{"compound": "an O vacancy in amorphous InGaZnO4", "system": "mean over samples", "method": "DFT (r2SCAN)", "remark": "a learned potential made the glass; not checked against measurements", "migration energy for long-range transport measured from the global-minimum site, charge state +2 [eV]": 1.35}